First-principles data

[r2SCAN+rVV10] amorphous Ta55Nb45 oxide (remark: a learned potential made the glass; the cells have voids): average BEC of Nb = 6.22 e, average BEC of O = -2.51 e, average BEC of Ta = 6.24 e
[HSE06] a-Te0.7Si0.18Ga0.12 (remark: a learned potential made the glass): computed band gap excluding tail states = 1.535 eV
[r2SCAN] Fe0.69B0.18Nb0.07Ge0.06 metallic glass (remark: a learned potential made the glass): specific heat capacity in the harmonic approximation at 100 K = 0.223 J/g·K, specific heat capacity in the harmonic approximation at 150 K = 0.314 J/g·K, specific heat capacity in the harmonic approximation at 200 K = 0.367 J/g·K, specific heat capacity in the harmonic approximation at 250 K = 0.399 J/g·K, specific heat capacity in the harmonic approximation at 300 K = 0.420 J/g·K, specific heat capacity in the harmonic approximation at 400 K = 0.445 J/g·K
[r2SCAN with HSE06's shift] a-Al0.95Sr0.05Ox (remark: a learned potential made the glass): computed optical band gap Eg from the Tauc plot = 5.456 eV, optical constant n at 633 nm = 1.683